Within r²SCAN+D3(BJ)+SOC, Ta on the Ti site (14-fold site) in hexagonal CGa<sub>2</sub>Ti<sub>6</sub> (P-62m, no. 189) (substituted fraction x = 1/18) is found to have an electronic density of states near the Fermi level (within about 0.4 eV) of 0.714 states/eV per atom.
Zn on the Cu site in orthorhombic Al<sub>3</sub>BaCu<sub>2</sub> (Cmcm, no. 63) (substituted fraction x = 1/8) was studied in PBEsol, where its substitutional energy equals 0.3 eV.
Au on the Pd site (next to 1 As) in triclinic AsPd<sub>8</sub>V<sub>2</sub> (P-1, no. 2) (substituted fraction x = 1/24) was studied in r²SCAN, where its substitutional energy equals 0.5 eV.
Within r²SCAN, the (11-20) surface of LaYCu2Si2 (P-3m1) (6.2 Å film) (remark: doubtful: the cells may differ in a second way, such as a distortion that only some of them made, so their differences needn't come from the stated change) is found to have a surface energy γ of 1.6 J/m^2.
Within r²SCAN, the (010) surface of TiRh2 (Pnma) (8.2 Å film) is found to have a surface energy γ of 2.4 J/m^2.
Within r²SCAN+SOC, Nb on the Zr site in hexagonal CGeHfZr (P-6m2, no. 187) (substituted fraction x = 1/8) is found to have an electronic density of states near the Fermi level (within about 0.4 eV) of 0.365 states/eV per atom.
Within r²SCAN, monoclinic AuCoIr<sub>10</sub> (C2/m, no. 12) is found to have a density ρ of 21.14 g cm⁻³, a mean NN distance of 2.676 Å, a unit-cell edge length a of 7.704 Å, a cell parameter along the b axis of 7.689 Å, a cell parameter along the c axis of 6.088 Å and a β angle of the conventional unit cell of 108.4 °.
Within BEEF-vdW, the (010) surface of TiCo3Al2 (Cmmm) (18.3 Å film) (remark: doubtful) is found to have a work function of 4.9 eV.